Calculated properties

| Compound | Case | Method | Remark | Migration energy of the Ar–vacancy pair on Ru sites along [2-1-10] [eV] | Migration energy of the Ar–vacancy pair on Ru sites along [01-10] [eV] |
|---|---|---|---|---|---|
| interfacial diffusion of Ar at the Ru(0001)/TiN(111) coincidence interface with Ti-terminated TiN | 16:13 lattice match, 13.9° rotation, strains of 0.3% and 0.3% in TiN | r2SCAN | this method missed its lab check; an idealized interface | 3.30 | 3.30 |